DFT results

1. (201) orthorhombic Rh$_2$ZrSi surface in Pnma, No. 62: r2SCAN work function 4.0 eV
2. B6O in R-3m: AMSET (on r2SCAN's bands) μ$_n$ (photodiode) 8582.6 cm²/(V s), photodiode hole mobility μ$_h$ 3496.4 cm²/(V s)
3. (100) monoclinic Ca$_3$CoNb$_2$O$_9$ surface in P2$_1$/c, No. 14: r2SCAN γ$_{surf}$ 1.2 J m⁻²
4. Ti2GaN in P63/mmc: r2SCAN magnetic moment 0.0 μB/atom
5. wurtzite magnesium selenide in P6$_3$mc, No. 186: perturbation theory (r2SCAN) ε$_∞$ used in AMSET 4.2
6. Mg3HgO4 in Pmn21: Boltzmann equation in the hybrid HSE06 off-diagonal share of the lattice thermal conductivity at 300 K in an HSE06 BTE calculation 2.78 %, ratio of κ$_L$ along the most conductive direction to that along the least conductive at 300 K (Boltzmann transport, HSE06) 1.39, phonon thermal conductivity κ$_{ph}$ in the direction where it is lowest, from the Boltzmann equation with HSE06 at 300 K 10.20 W/(m·K), mean frequency-normalised phonon linewidth at 300 K from HSE06 Boltzmann transport 1.12 %, HSE06 lattice thermal conductivity κ$_{lat}$ at 300 K, averaged over x, y and z 11.9 W/(m·K)
7. Cu2In2SeS3 in C2: the Bethe-Salpeter equation for an X-ray absorption spectrum (on r2SCAN's bands) (remark: at one of S's 2 sites) BSE absorption cross-section at the first S K-edge peak 0.27 Mb
8. monoclinic Ta$_{11}$W$_5$ in Pm, No. 6: r2SCAN median-to-maximum ratio of the plasma frequencies along the three principal axes 0.99, flat-surface absorptance averaged over the solar spectrum 35 %, T$_{vis}$ (daylight, 10 nm thick film) 25 %, −ε$_1$/ε$_2$ at 633 nm 0.00, 633 nm reflectivity 50 %, ΔR between polarizations at 633 nm 1 points
9. La3ZrPd12 in P4/mmm: r2SCAN magnetic moment 0.0 μB/atom
10. monoclinic Li$_2$TiV$_2$O$_6$ in C2/m, No. 12: r2SCAN+U Λ$_{50}$ (r2SCAN+U phonon BTE, 300 K) 19.6 nm, r2SCAN+U BTE 4ph share of heat-carrying phonon scattering at T = 300 K 7.0 %
11. tetragonal Cu$_2$GaAlTe$_4$ in I-4, No. 82: HSE06 V/N 28 A^3/atom
12. MgZn7O8 in P3m1: r2SCAN with the gap of HSE06, with independent particles extinction coefficient k of the film at 532 nm 0.00, n (film, λ = 532 nm) 2.00